Simulation summary

When ErPt$_{2}$Al$_{3}$ (P6/mmm, No. 191) is calculated with DFT-r2SCAN, the compression modulus is 146 GPa. We ran DFT (LDA) on TaPt27Au17B6 (P3m1) and found that its formation enthalpy is -0.11 eV/atom. When ordered Zn$_{7}$In$_{0.5}$Ga$_{1.5}$O$_{10}$ (P2/m, No. 10) is calculated with DFT-r2SCAN, the formation enthalpy is -1.74 eV/atom. When triclinic MgHg₂Cd₈TcS₁₂ (P1) is calculated with r2SCAN+rVV10, the theoretical density is 5.04 g/cm³, the decomposition energy (negative if stable) is 131 meV/atom and the cohesive energy per atom is 3.04 eV/atom. When Hf4Ti10N15 (P4/n) is calculated with DFT-r2SCAN, the cell volume per atom is 10.5 Å^3/atom. When InAlCl4 (I41/a) is calculated with DFT-r2SCAN, the depth of the in-gap state of the self-trapped hole is 2.45 eV and the self-trapping energy E$_{ST}$ of a hole is 0.99 eV. When KBa$_{6}$Sr$_{8}$Gd(O$_{2}$)$_{16}$ (P1, No. 1) is calculated with DFT-HSE06, the calculated band gap is 4.80 eV. We ran DD-r2SCANH on AlSiC$_{2}$ (P-3m1, No. 164) and found that its DD-r²SCANH E$_{g}$(min. direct) − E$_{g}$(fundamental) is 1.02 eV. We ran r2SCAN+rVV10 on Cs$_{2}$SrSb$_{4}$O$_{12}$ (R-3, No. 148) and found that its compression modulus is 49 GPa. We ran DFT-r2SCAN on monoclinic Eu1 N2 Si1 (#14) and found that its total magnetic moment per atom is 1.75 μB per atom. We ran the study of a defect in DD-RSH-CAM (with r2SCAN+rVV10's lattice and size correction) on H at an interstitial site in gamma-P$_{3}$N$_{5}$ and found that its H$_{i}$ donor transition level below the CBM, calculated with DD-RSH-CAM is 2.13 eV, its acceptor charge transition level (CTL) of the defect above E$_{V}$ in DD-RSH-CAM is 2.93 eV, its depth of the deepest CTL from the closest band edge (DD-RSH-CAM functional) is 2.13 eV and its DD-RSH-CAM formation energy of H_i⁺ at the VBM referenced to H$_{2}$ gas is -1.02 eV. When CoRh$_{3}$ (0001) (P6$_{3}$/mmc, No. 194) is calculated with DFT-r2SCAN, the work function φ is 4.93 eV. When ordered CdTe$_{0.25}$S$_{1.75}$ (R3, No. 146) is calculated with r2SCAN+rVV10, the compression modulus is 66 GPa. We ran DFT-r2SCAN on SnTa4Nb4O21 (P2/c) and found that its compression modulus is 126 GPa. When Li$_{6}$Mg$_{5}$Ni$_{14}$Cu$_{4}$Bi$_{16}$ (R-3m, No. 166) is calculated with r2SCAN+rVV10, the decomposition energy (negative if stable) is 91 meV/atom and the electronic density of states at the Fermi level N(E$_{F}$) is 0.38 per eV per atom. We ran DFT-r2SCAN on the (210) surface of L12 YAl3 (Pm-3m) and found that its work function φ is 3.39 eV. We ran r2SCAN+rVV10 on Ni$_{6}$GaTe$_{8}$Br$_{3}$ (P-3m1, No. 164) and found that its formation enthalpy is -0.31 eV/atom. When NiCu$_{4}$Zn (0001) (P-6, No. 174) is calculated with DFT-r2SCAN (remark: on the NiCuZn side of (0001), nearest to Ni), the activation barrier E$_{a}$ for H$_{2}$(ads) dissociation calculated with the r2SCAN functional is 0.11 eV, the r2SCAN transition-state energy for H$_{2}$ dissociation is -0.29 eV and the r2SCAN dissociative adsorption energy of H$_{2}$ (adjacent fragments) is -0.74 eV. We ran DFT-r2SCAN on IrSiAs (Pmn2$_{1}$, No. 31) and found that its compression modulus is 182 GPa. When pseudowollastonite-type YSiO$_{2}$N (110) (C2/c, No. 15) is calculated with DFT-r2SCAN, the surface energy per unit area is 1.42 J/m2. When LiAlTeSe (Pna2$_{1}$, No. 33) is calculated with r2SCAN+rVV10, the theoretical density is 3.80 g/cm³, the decomposition energy (negative if stable) is 7 meV/atom and the cohesive energy per atom is 3.67 eV/atom. When Fe$_{5}$CoGa$_{2}$ (P4/mmm, No. 123) is calculated with DFT-r2SCAN, the largest atomic magnetic moment is 2.70 μB, the saturation magnetisation μ_0M_s is 1.72 T, the magnitude of the spin polarization at the Fermi level is 6 % and the ferromagnetic stabilization energy relative to the lowest competing magnetic order is 84 meV per magnetic atom. When GeO$_{2}$ (Pbcn, No. 60) is calculated with the study of doping limits (r2SCAN, against HSE06's band edges), the lowest Fermi level attainable by p-type doping, referenced to the VBM is 1.07 eV and the CBM energy minus n-type Fermi-level pinning energy is -1.18 eV. We ran DFT-r2SCAN on CuMg$_{30}$InV$_{16}$O$_{72}$ (P3, No. 143) and found that its theoretical density is 3.99 g/cm³, its decomposition energy (negative if stable) is 75 meV/atom and its cohesive energy per atom is 5.54 eV/atom.